Task: estimate the DFT (PBEsol) result for the (100) surface of KMnSb in P4/nmm (6.8 Å film) (remark: not the ground state).
Answer: surface energy 0.36 J/m²

Q: What does HISS give for the (110) surface of Cu5Al4 in I4/mmm (11.1 Å film) (remark: doubtful: it includes the strain energy of another functional's geometry)?
A: The surface energy is 1.52 J/m².